La8P4Se2S [C2/m]; PET-OMat-S (machine-learned potential); volume: 29.1 A^3/atom
Hf2TiSSe5 [#1]; HSE06+D3; volume: 24.0 A^3/atom
CuAuBi2Te6 [#8]; DFT-PBEsol; volume: 32.4 A^3/atom
Ir3RhAl4 [#139]; PET-OMAD-S (machine-learned potential); volume: 13.3 A^3/atom
MnGeSe4 [#10]; r2SCAN+rVV10; volume: 22.2 A^3/atom
Ag2ZnAsS4 [I-4]; PET-MAD-S 1.6 (machine-learned potential); volume: 22.2 A^3/atom
Ba2Au6ZnGa [#166]; DFT-PBEsol; volume: 23.6 A^3/atom
La4NiPt3Sn2 [#8]; DFT-PBEsol; volume: 23.8 A^3/atom
NaSr3Sb2H [Immm]; PET-MAD-S 1.6 (machine-learned potential); volume: 29.5 A^3/atom
Hf2WGa3 [#166]; N12; volume: 16.8 A^3/atom
Sr3LaPd4As4 [#12]; SevenNet-0 (machine-learned potential); volume: 23.7 A^3/atom
Co2IrNi3GeSi5 [#25]; DFT-PBEsol; volume: 11.8 A^3/atom
Cs2CaClI3 [#71]; DFT-PBEsol; volume: 44.4 A^3/atom
Hf3Zr3FeSn2 [#189]; r2SCAN+rVV10; volume: 20.8 A^3/atom
CaMgAg2Au3 [C2]; hybrid DFT (HSE06); volume: 19.9 A^3/atom
SrCo2N2 [#140]; hybrid DFT (HSE06); volume: 14.8 A^3/atom